First-principles data

| Formula | Space group | Functional | Implicit (volume expansion) part of the temperature derivative of the energy gap at room temperature [meV/K] | Thermal-expansion term of the zero-point band-gap renormalisation [meV] | Thermal expansion (TE) correction to the static-lattice bandgap at room temperature [meV] |
|---|---|---|---|---|---|
| CaMg2As2 | P-3m1 | r²SCAN | 0.08 | 6 | 25 |